Calculated properties

Al substituting for Ti at the Σ3 (112)[1-10] symmetric tilt grain boundary in rock-salt TiN, one segregated atom for every 0.88 nm² of boundary by DFT (PBEsol) (remark: not checked against measurements) -> segregation energy from a substitutional site in bulk TiN (negative if bound) (most stable site) -0.12 eV